We ran HSE06-D3(BJ)//r²SCAN+rVV10 on the etch reaction ScF3(s) + HNMe2(g) → ScF2(NMe2)(g) + HF(g) of bulk ScF3 [Pm-3m] (remark: only r2SCAN+rVV10 has a lab check's verdict) and found that its overall reaction energy per atom removed is 4.86 eV. When the reaction Al* + 3 F* + 3 Si(CH3)3(OCH3)(g) → Al vacancy + Al(OCH3)3(g) + 3 SiF(CH3)3(g) at a top Al atom (originally bonded to 2 O and 2 F) on amorphous Al2O3 with 7.2 F per nm² (1.11 nm² cell) is calculated with rev-vdW-DF2//r²SCAN+rVV10 (remark: r2SCAN+rVV10 missed its lab check on which materials etch; one patch of a glass that a learned potential made; the surface is metastable, as it has a lower form), the overall reaction energy per atom removed is 2.74 eV. We ran ωB97M-V//r²SCAN+rVV10 on the reaction Mg* + 2 Cl* + 2 iPrOH(g) → Mg vacancy + Mg(OiPr)2(g) + 2 HCl(g) at a top Mg atom (originally bonded to 5 Cl) on MgCl<sub>2</sub>(10-14) slab (1.56 nm² surface cell) (remark: r2SCAN+rVV10 missed its lab check on which materials etch) and found that its overall reaction energy per atom removed is 5.13 eV. When the reaction Hf* + 4 HCOOH(g) → Hf vacancy holding 4 H + Hf(HCOO)4(g) at a top Hf atom (originally bonded to 5 O) on a-HfO<sub>2</sub> surface, no adsorbates (1.19 nm² surface cell) is calculated with r²SCAN+rVV10 (remark: this method missed its lab check on which materials etch; one patch of a glass that a learned potential made), the overall reaction energy per atom removed is -3.37 eV.